DFT results

formula; space group; theory; result
Sc2CoRhGa4; Amm2, No. 38; r2SCAN; enthalpy of formation -0.65 eV/atom
FrIBr6; C2/m, No. 12; r²SCAN+rVV10; "density of states effective mass for electrons 2.8 mₑ; effective conduction band density of states (300 K) 1.2e+20 cm⁻³; CB1–CB2 separation 0.09 eV; hole effective mass mh* 0.64 mₑ; DOS effective mass m*_DOS (holes) 0.83 mₑ; VB effective density of states at 300 K 1.9e+19 cm⁻³"